DFT results

1. AuIn2SbSn2 (R-3m, No. 166): DFT (PBEsol) intraband plasma frequency ωp (isotropic average) 7.633 eV, free-carrier plasma energy in the ab plane 8.039 eV, Drude plasma energy ħω_p along the c axis 6.746 eV, orientationally averaged ρλ figure of merit 9.842 10⁻¹⁶ Ω m², ρλ perpendicular to the c-axis 9.274 10⁻¹⁶ Ω m², out-of-plane (c-axis) ρλ product 11.22 10⁻¹⁶ Ω m²
2. Al5Sr (F-43m, No. 216): DFT (r2SCAN) intraband plasma frequency ωp (isotropic average) 6.542 eV, orientationally averaged ρλ figure of merit 9.546 10⁻¹⁶ Ω m²